## WSSe (P-6m2), Bi dopant on a Se site (Bi_Se) (site 2 of 2), on 1 of 16 sublattice sites
HSEsol results
remark: doubtful: a missing or small moment may come from starting with too little spin, or none
theoretical gap between filled and empty levels: 0.000 eV
net spin moment of the cell: 0.000 μB
largest spin moment on one atom: 0.000 μB